Calculated properties

Q: What does DD-r²SCAN give for interstitial nitrogen (N_i) in β-Ga2O3 (spin-polarized, total moment 0 μB at charge state +3 and 1 μB at charge state +2, not the lowest-energy structure but a metastable one at charge state +3) (remark: the same atoms are lower as another defect; from an extrapolated curve; such barriers missed their lab check, and real ones can be far lower)?
A: The classical capture barrier from the configuration-coordinate curves (electron capture at charge +3) is 0.59 eV.